Calculated properties

SnF₂Br₂ in Cmmm, orthorhombic (under biaxial strain of +1.2% in the (010) plane) was studied in r2SCAN+D3(BJ), where its calculated E_g (direct) equals 1.938 eV. Within DFT-LDA, PbZrO3 in Pm-3m (on the lattice of PbTiO3) is found to have a calculated E_g (direct) of 2.280 eV. TiZrS₄ in P3̄m1, trigonal (under biaxial strain of +3% in the (0001) plane) was studied in HSE (remark: doubtful: the step to a band edge, which was taken from another method's bands, may not hold here), where its calculated E_g (direct) equals 0.924 eV. 3C-GeC (ε = +3.6% along [111], all other strain components zero) was studied in GW (G0W0@PBE), where its calculated E_g (direct) equals 3.301 eV.